Calculated properties

A substitutional Si impurity at the Sn site (Si_Sn) in rutile stannic oxide (No. 136) (1/8 substitution) was studied in PBEsol, where its a equals 4.712 Å, its cell length c equals 3.146 Å, its average of the 6 shortest interatomic distances from the doping site equals 1.855 Å and its relative change in volume per atom equals -4.666 %. Within HSE06@PBE, Ga2AlSb3 (Imm2) is found to have a calculated band gap of 1.1 eV. A substitutional Sb impurity at the Ta site (Sb_Ta) in hexagonal ditantalum nitride (No. 162) (dopant: Sb, 5.56%) was studied in PBE, where its a equals 5.364 Å, its cell length c equals 4.964 Å, its average of the 3 shortest interatomic distances from the doping site equals 2.439 Å and its relative change in volume per atom equals 1.672 %. indium(III) antimonide-I was studied in PBE0, where its calculated max. energy gap near EF equals 0.930 eV and its calculated energy separation between the highest filled and lowest empty states equals 0.930 eV. Experiment gives InSb (F-43m) a band gap of 0.18 eV (zincblende, 298 K).